Computed values

Crystal & Space group & Case & Theory & Remark & E$_{vac}$ − E$_{VBM}$ [eV] \\
\hline
monoclinic yttrium dititanate (Y$_2$Ti$_2$O$_7$) & C2/m, no. 12 & (110)-oriented surface, outermost layer O, subsurface O and Y, from the bulk band edges & DFT (r2SCAN) & - & 7.15 \\
tetragonal tin tetrafluoride (SnF$_4$) & I4$_1$/amd, no. 141 & (112)-oriented surface, outermost layer F, subsurface F and Sn, from the bulk band edges & DFT (r2SCAN) & - & 10.94 \\
orthorhombic Ba$_3$AlAs$_3$ & Cmce, no. 64 & (100)-oriented surface, outermost layer 2 Ba, subsurface 2 As, from the bulk band edges & r²SCAN+rVV10 & - & 3.06 \\
chalcopyrite magnesium silicon arsenide & I$\bar{4}$2d, no. 122 & (110)-oriented surface, outermost layer As, subsurface MgSi, from the bulk band edges & DFT (r2SCAN) & - & 5.32 \\
Ca2MgSb2 & Cmc21 & (100) surface, ending in Ca2MgSb2 over Ca2MgSb2, from the bulk band edges & r²SCAN+rVV10 & - & 4.07 \\
orthorhombic BaAl$_4$O$_7$ & Pmn2$_1$, no. 31 & (010)-oriented surface, outermost layer 2 O, subsurface BaAl$_2$, from the bulk band edges & hybrid DFT (HSE06) & - & 8.10 \\
monoclinic Cu$_3$In$_2$GaSe$_6$ & C2, no. 5 & (001)-oriented surface, outermost layer CuSe, subsurface Ga, from the bulk band edges & DFT (r2SCAN) & - & 5.05 \\
orthorhombic Sr$_2$HfS$_4$ & Pbam, no. 55 & (111)-oriented surface, outermost layer 2 S, subsurface Sr, from the bulk band edges & hybrid DFT (HSE06) & - & 4.78 \\
orthorhombic Cs$_2$KTiF$_6$ & Immm, no. 71 & (011)-oriented surface, outermost layer a half layer of K, subsurface Cs, from the bulk band edges & hybrid DFT (HSE06) & The ionisation energy lies outside the usual range, so it may be wrong & 2.36 \\
(11-1) MgCu₂SiTe₃S surface & Cm & Te-terminated, with Si beneath, from the bulk band edges & hybrid DFT (HSE06) & - & 5.66 \\
orthorhombic Pr$_4$N$_2$Te$_3$ & Pnma, no. 62 & (011)-oriented surface, outermost layer Te, subsurface Pr, from the bulk band edges & r²SCAN+rVV10 & 4f levels left out & 4.57 \\
monoclinic Ti$_3$SnO$_8$ & P2, no. 3 & (001)-oriented surface, outermost layer O, subsurface O and 2 Ti, from the bulk band edges & hybrid DFT (HSE06) & - & 8.11 \\